Simulation summary

| Formula | Space group | System | Theory | Result |
|---|---|---|---|---|
| monoclinic TaNb₂N₃ | Cm | carbon-for-nitrogen substitution (C_N) (next to 3 Nb and 3 Ta), on 1 of 18 sublattice sites | GGA-PBEsol | a 7.653 Å; b-axis lattice constant 2.936 Å; length of lattice vector c 5.834 Å; ⟨d⟩ from the doped site to its 6 NNs 2.217 Å; change in average atomic volume 0.227 % |
| LuAl3O6 | R3 | - | r2SCAN meta-GGA | a 4.996 Å; length of lattice vector c 13.21 Å |
| orthorhombic InAl₂As₃ | C222 | - | GGA-PBEsol | a 5.814 Å; b-axis lattice constant 17.39 Å; length of lattice vector c 5.813 Å |
| rhombohedral Al₂NP | R3m | silicon-for-phosphorus substitution (Si_P), on 1 of 7 sublattice sites | GGA-PBEsol | a 3.398 Å; length of lattice vector c 17.80 Å; ⟨d⟩ from the doped site to its 4 NNs 2.343 Å; change in average atomic volume -0.931 % |
| triclinic Sb₄Se₃Te₃ | P1̄ | tin-for-antimony substitution (Sn_Sb) (site 2 of 2), on 1 of 12 sublattice sites | rev-vdW-DF2 | a 4.179 Å; b-axis lattice constant 7.232 Å; length of lattice vector c 10.18 Å; ⟨d⟩ from the doped site to its 6 NNs 3.053 Å; change in average atomic volume -0.310 % |
| tetragonal YSi₂NbO₈ | I4̄m2 | - | GGA-PBE | a 6.734 Å; length of lattice vector c 5.987 Å |
| CdHgSTe | P3m1 | - | GGA-PBE | a 4.461 Å; length of lattice vector c 7.297 Å; mass density 6.241 g/cm³; average nearest-neighbor distance 2.651 Å; minimum interatomic distance 2.554 Å |
| trigonal Zn₅C₂Te | P31m | biaxially strained by -2% in the ordered crystal's own (0001) plane | GGA-PBE | a 6.257 Å; length of lattice vector c 3.893 Å |
| MgZnTe2 | P3m1 | - | GGA-PBEsol | a 4.403 Å; length of lattice vector c 7.300 Å |
| Ge3Si7 | Cm | B substituting for Si (site 2 of 7), 1 in 21 | DFT-LDA | a 6.634 Å; b-axis lattice constant 3.827 Å; length of lattice vector c 15.81 Å; ⟨d⟩ from the doped site to its 4 NNs 2.102 Å; change in average atomic volume -2.814 % |
| InGaPAs | P3m1 | - | GGA-PBE | a 4.118 Å; length of lattice vector c 6.837 Å; mass density 4.803 g/cm³; average nearest-neighbor distance 2.509 Å; average distance from Ga to its 4 nearest neighbors 2.485 Å |
| rhombohedral Ge₅Si₉ | R3m | - | GGA-PBEsol | a 3.905 Å; length of lattice vector c 66.95 Å |